First-principles data

SrCaZnIn (space group F-43m, no. 216) / DFT (r2SCAN) / average Bader charge of Sr: 1.25 e / average Bader charge of Ca: 1.32 e / average Bader charge of Zn: -1.00 e / average Bader charge of In: -1.58 e
Tb2ReC2 (space group Pnma, no. 62) / DFT (r2SCAN) / average Bader charge of Tb: 1.60 e / average Bader charge of Re: 0.11 e / average Bader charge of C: -1.66 e
Pt2Cu3Au3 (space group Immm, no. 71) / DFT (r2SCAN) / average Bader charge of Pt: -0.24 e / average Bader charge of Cu: 0.40 e / average Bader charge of Au: -0.25 e
MgNiIr2 (space group C2/m, no. 12) / DFT (r2SCAN) / average Bader charge of Mg: 1.60 e / average Bader charge of Ni: -0.03 e / average Bader charge of Ir: -0.79 e
HfZn2Ga5 (space group C2/m, no. 12) / DFT (r2SCAN) / average Bader charge of Hf: 1.30 e / average Bader charge of Zn: 0.06 e / average Bader charge of Ga: -0.28 e
Tb4Ni10Ga21 (space group C2/m, no. 12) / DFT (r2SCAN) / average Bader charge of Tb: 1.48 e / average Bader charge of Ni: -0.63 e / average Bader charge of Ga: 0.02 e
Hf2Ti3As2 (space group C2/m, no. 12) / DFT (r2SCAN) / average Bader charge of Hf: 0.90 e / average Bader charge of Ti: 0.72 e / average Bader charge of As: -1.98 e
Pd4CuAl5 (space group P4/mmm, no. 123) / DFT (r2SCAN) / average Bader charge of Pd: -1.86 e / average Bader charge of Cu: -1.26 e / average Bader charge of Al: 1.74 e
(H3O)Br·3H2O (space group P21, no. 4) / r²SCAN+rVV10 / average Bader charge of O: -1.24 e / average Bader charge of H: 0.63 e / average Bader charge of Br: -0.71 e
C14H14CdN4S2 (space group P21/c) / r²SCAN+rVV10 / average Bader charge of Cd: 1.25 e / average Bader charge of C: 0.10 e / average Bader charge of N: -1.30 e / average Bader charge of H: 0.16 e / average Bader charge of S: 0.13 e
Sc5Pd6In (space group Immm, no. 71) / DFT (r2SCAN) / average Bader charge of Sc: 1.61 e / average Bader charge of Pd: -1.38 e / average Bader charge of In: 0.20 e
Sc6RhAg5 (space group Cmmm) / DFT (r2SCAN) / average Bader charge of Sc: 1.55 e / average Bader charge of Rh: -2.12 e / average Bader charge of Ag: -1.44 e
PtGeS (space group Pca21, no. 29) / DFT (r2SCAN) / average Bader charge of Pt: -0.31 e / average Bader charge of Ge: 0.87 e / average Bader charge of S: -0.56 e
Y6PdP2Se3 (space group C2/m) / DFT (r2SCAN) / average Bader charge of Y: 1.77 e / average Bader charge of Pd: -1.99 e / average Bader charge of P: -2.04 e / average Bader charge of Se: -1.52 e
CrFe6Ge (space group P4/mmm, no. 123) / DFT (r2SCAN) / average Bader charge of Cr: 0.55 e / average Bader charge of Fe: -0.03 e / average Bader charge of Ge: -0.38 e
CuAg6Zn5 (space group Immm, no. 71) / DFT (r2SCAN) / average Bader charge of Cu: 0.06 e / average Bader charge of Ag: -0.25 e / average Bader charge of Zn: 0.29 e